AgKMgTe2 in No. 119 was studied in PET-OMAD-S+D3(BJ) (machine-learned potential), where its elastic stiffness coefficient c44 equals 7.21 GPa, its VRH Poisson's ratio equals 0.325, its polycrystalline longitudinal sound velocity equals 3.028 km/s, its vt (polycrystal) equals 1.540 km/s and its Debye temperature ΘD from the average sound velocity equals 170.3 K. InSr2 in No. 139 was studied in PET-MAD-S 1.6 (machine-learned potential), where its elastic stiffness coefficient c44 equals 14.00 GPa, its VRH Poisson's ratio equals 0.193, its polycrystalline longitudinal sound velocity equals 2.974 km/s, its vt (polycrystal) equals 1.834 km/s and its Debye temperature ΘD from the average sound velocity equals 174.5 K. Within SevenNet-0 (machine-learned potential), As2In4NP in No. 156 is found to have an elastic stiffness coefficient c44 of 9.62 GPa, a VRH Poisson's ratio of 0.378, a Vickers hardness HV from an empirical formula of 2.075 GPa, a polycrystalline longitudinal sound velocity of 3.589 km/s, a vt (polycrystal) of 1.592 km/s and a Debye temperature ΘD from the average sound velocity of 182.8 K. AlTi2W in No. 123 was studied in PET-OMAD-S (machine-learned potential), where its elastic stiffness coefficient c44 equals 67.11 GPa, its VRH Poisson's ratio equals 0.313, its polycrystalline longitudinal sound velocity equals 5.184 km/s, its vt (polycrystal) equals 2.704 km/s and its Debye temperature ΘD from the average sound velocity equals 359.1 K.